First-principles data

α-cristobalite SiO2(101) with 4.9 single silanols per nm², C atom (in C2F3O2; bonded to 3 F and C) of the adsorbed product of the step OH* + CF3COOH → O2CCF3* + H2O, coverage 0.61 per nm² by PBEsol ΔSCF on r²SCAN+rVV10 geometries (remark: its lab check passed, but had no case like this; the product may have lower forms) => carbon 1s ionisation energy referred to the adsorbate-free surface's vacuum level after calibration against a single measured line 298.23 eV
clean Ru(0001) surface, C atom (in C2H6N; bonded to 3 H and N; one of 2 alike) of reacted Sn(NMe2)4 (split into C6H18N3Sn (on Ru) and C2H6N (on Ru)), coverage 0.99 per nm² by r²SCAN ΔSCF on r²SCAN+rVV10 geometries (remark: its lab check passed, but had no case like this; other products may be lower) => C 1s XPS peak position on a Fermi-referenced binding-energy scale calibrated with one measured line 285.22 eV